DFT results

With HSE06, we obtain for C_O-H complex near the a-SiO2/a-InGaZnO4 interface (1.2 Å from interface 1 on the amorphous SiO2 side) (remark: one site in one model; not checked against measurements) a binding energy E_b referenced to an isolated H atom, positive for a bound state, with the defect charge unchanged at 0 of 4.11 eV and a binding energy E_b referenced to an isolated H atom, positive for a bound state, with the defect charge unchanged at -1 of 4.58 eV.